Task: estimate the PET-MAD-S 1.6 (machine-learned potential) result for a neutral Ti-on-Zr antisite (Ti_Zr) in hexagonal ZrTiCSe in P6₃mc, No. 186 (32-atom supercell, elemental reference states).
Answer: defect formation energy 0.45 eV

Task: estimate the HSE result for substitutional Ni on the Mn site (Ni_Mn) in rhombohedral Hf₂Mn₃Fe in R3̄m, No. 166 (1 of 12 replaced).
Answer: DOS near EF (about ±0.4 eV) 0.393 states/eV per atom, electron spin polarization in an energy window around EF -18.65 %, net spin magnetisation per cell 34.18 μB and highest spin moment of any atom 3.291 μB

Task: estimate the rev-vdW-DF2 result for monoclinic Sc₂In₄TeS₇ in Pm, No. 6.
Answer: volume 25.7 Å^3/atom

Task: estimate the HSE result for rhombohedral V₂ZnN(112̄0) in R3̄m, No. 166 (4.3 Å thick film).
Answer: computed band gap 0.00 eV

Task: estimate the LDA result for orthorhombic IrRhSn in Pnma, No. 62 (remark: doubtful: it includes the strain energy of another functional's geometry).
Answer: formation energy from the elements -0.18 eV per atom

Task: estimate the GGA-PBEsol result for tetragonal Mg₂ScSn in P4/mmm, No. 123.
Answer: DOS near EF (about ±0.4 eV) 0.394 states/eV per atom

Task: estimate the LDA result for a neutral vacancy on the Ge sublattice (V_Ge) (site 5 of 6) in monoclinic SnGe₆STe₆ in Cm, No. 8 (42-atom supercell, elemental reference states) (remark: doubtful: it includes the strain energy of another functional's geometry).
Answer: defect formation energy 0.86 eV

Q: What does r2SCAN+SOC give for trigonal RuIr₂Si₂ in P3̄m1, No. 164?
A: The DOS near EF (about ±0.2 eV) is 0.530 states/eV per atom.

Q: What does DD-PBE0 give for a neutral P interstitial (Pᵢ) in α-SrGeP₂O₈ (48-atom simulation cell)?
A: The computed maximum bandgap in the neighbourhood of the Fermi energy is 4.111 eV, the computed E_LUMO − E_HOMO is 4.111 eV, the net spin magnetisation per cell is 1 μB and the highest spin moment of any atom is 0.169 μB.

Q: What does PET-OMat-S+D3(BJ) (machine-learned potential) give for Li substituting for Zn (site 4 of 5) in Zn8S5Se3 in Pmm2 (1 in 16)?
A: The ΔE_sub is -0.27 eV.

Task: estimate the r²SCAN result for monoclinic Pb₃Sn₂S₂Te₃(010) in Cm, No. 8 (6.5 Å thick film).
Answer: CBM depth below vacuum 3.94 eV

Task: estimate the AM05 result for orthorhombic Ta₆W₅Ru in Immm, No. 71 (remark: doubtful: it includes the strain energy of another functional's geometry).
Answer: formation energy from the elements -0.17 eV per atom

Q: What does GGA-PBEsol give for tetragonal Pd₂AgSn in P4/mmm, No. 123?
A: The DOS near EF (about ±0.4 eV) is 0.481 states/eV per atom.

Task: estimate the r²SCAN result for hexagonal Ti₆InSb₂(101̄0) in P6̄2m, No. 189 (6.3 Å thick film).
Answer: surface energy γ 1.64 J/m2

Task: estimate the HISS result for tetragonal Mn₂Fe₅Al(100) in I4/mmm, No. 139 (7.7 Å thick film) (remark: doubtful).
Answer: work function Φ 4.49 eV

Q: What does GGA-PBEsol give for substitutional Ge on the Si site (Ge_Si) in cubic SrSiO₃ in Pm3̄m, No. 221 (1 of 8 replaced)?
A: The ΔE_sub is 2.92 eV.